SrNbO₂ (I4/mmm); r²SCAN; magnetic moment per atom: 0.0 μ_B/atom
Ba₂BiCoO₅ (Pna2₁); r2SCAN+U; magnetic moment per atom: 0.0 μ_B/atom
PbIn₂S₄ (Pnma); r²SCAN; magnetic moment per atom: 0.0 μ_B/atom
YRhOsS₅ (Pca2₁); r2SCAN+rVV10; magnetic moment per atom: 0.0 μ_B/atom
Cu₄OI₂ (I4̄2m); r2SCAN+rVV10; magnetic moment per atom: 0.0 μ_B/atom
InTi₄N₅ (P3̄1m); r²SCAN; magnetic moment per atom: 0.0 μ_B/atom
In2CrO3 (P-1); r2SCAN+U; magnetic moment per atom: 0.0 μ_B/atom
Co₆B (Pmmn); r²SCAN (remark: the magnetic order is undecided); magnetic moment per atom: 1.4 μ_B/atom